Calculated properties

Within r2SCAN, MgCdO2 in R-3m is found to have a net spin moment of 0.00 μB/atom.